First-principles data

SiF4 on bare CoSi2(111) terminated by a Si-Co-Si trilayer, non-dissociative adsorption, θ = 0.91 nm⁻² by vdW-DF2 (remark: not checked against measurements; at best metastable, as a reacted form is lower in r2SCAN+rVV10) -> energy of adsorption, negative when adsorption is favorable -0.22 eV
atomic I on the mixed Hf/N-terminated HfN(100) surface by RPBE//rev-vdW-DF2 (remark: the same calculation in rev-vdW-DF2 missed its lab check; the program warned about an electronic state) -> Ead (negative = bound) -3.36 eV, formation energy ΔEf with respect to gaseous HI and H2 -2.33 eV
Ti(NMe2)4 adsorbed on bare NiAl(110), non-dissociative adsorption, θ = 1.08 nm⁻² by vdW-DF2 (remark: the same calculation in r2SCAN+rVV10 missed its lab check) -> energy of adsorption, negative when adsorption is favorable -0.78 eV
pyridine adsorbed on diamond(100)-(2×1), with one H on each dimer atom, coverage 0.99 per nm², intact by ωB97M-V//r²SCAN+rVV10 (remark: not checked against measurements) -> energy of adsorption, negative when adsorption is favorable -0.49 eV
Rh(acac)(CO)2 adsorbed on Rh(111) precovered with 7.6 O per nm², 1.57 nm² cell, acac: acetylacetonate by r²SCAN+rVV10//rev-vdW-DF2 (remark: the same calculation in rev-vdW-DF2 missed its lab check on clean surfaces; the layer rearranges into a higher form than its reference, and a lower one may exist; the search may have missed a lower arrangement of the layer; the slab's lower magnetic state isn't used) -> Ead (negative = bound) -2.17 eV, shift in adsorption energy vs. the clean surface (positive if weaker) 1.77 eV
HNEt2 adsorbed on hydroxylated α-Al2O3(0001), with 15.3 bridging OH per nm², non-dissociative adsorption, θ = 0.73 nm⁻² by HSE06-D3//r²SCAN+rVV10 (remark: not checked against measurements) -> energy of adsorption, negative when adsorption is favorable -0.76 eV
SiH4 adsorbed on bare TaC(100), coverage 0.78 per nm², intact by RPBE (remark: the same calculation in r2SCAN+rVV10 missed its lab check) -> energy of adsorption, negative when adsorption is favorable -0.25 eV
Al(C2H5)3 adsorbed on Al-terminated θ-CuAl2(001) precovered with 6.2 C2H5 per nm², 1.46 nm² cell by RPBE//rev-vdW-DF2 (remark: the same calculation in rev-vdW-DF2 missed its lab check on clean surfaces; the surface itself rearranges) -> Ead (negative = bound) 0.36 eV
CO on TiN(111) with surface NH groups at full coverage in the next nitrogen lattice positions, non-dissociative adsorption, θ = 1.08 nm⁻² by RPBE (remark: not checked against measurements; an idealized termination; a bond of the surface opens) -> energy of adsorption, negative when adsorption is favorable -0.24 eV
adsorbed SiH4 on Mo(110) with preadsorbed (CH3)3CN at 1.7 per nm², 1.75 nm² of surface per periodic cell by RPBE//rev-vdW-DF2 (remark: the same calculation in rev-vdW-DF2 missed its lab check on clean surfaces; an adsorbed state may be short-lived; it may split as it lands) -> Ead (negative = bound) -1.89 eV
SiH3Cl adsorbed on Si-terminated HfSi(210) (axes b < c < a) by RPBE//rev-vdW-DF2 (remark: the same calculation in rev-vdW-DF2 missed its lab check) -> Ead (negative = bound) -0.69 eV, formation energy (gas-phase references: SiH4, HCl, H2) -1.37 eV
SiF3CH3 adsorbate on NiSi2(111), Si-terminated by RPBE//rev-vdW-DF2 (remark: the same calculation in rev-vdW-DF2 missed its lab check) -> Ead (negative = bound) 0.12 eV, E_f (vs. CH4(g), SiH4(g), HF(g), H2(g)) -3.26 eV